| formula | theory | remark | specific heat capacity in the harmonic approximation at 100 K [J/g·K] | specific heat capacity in the harmonic approximation at 150 K [J/g·K] | specific heat capacity in the harmonic approximation at 200 K [J/g·K] | specific heat capacity in the harmonic approximation at 250 K [J/g·K] | specific heat capacity in the harmonic approximation at 300 K [J/g·K] | specific heat capacity in the harmonic approximation at 400 K [J/g·K] |
|---|---|---|---|---|---|---|---|---|
| Hf0.31La0.24Sr0.24Al0.21O1.535 glass | r²SCAN+rVV10 | a learned potential made the glass | 0.163 | 0.233 | 0.285 | 0.324 | 0.352 | 0.387 |
| Hf0.5Zr0.29Y0.21O1.895 glass | r²SCAN+rVV10 | a learned potential made the glass | 0.139 | 0.211 | 0.267 | 0.308 | 0.337 | 0.374 |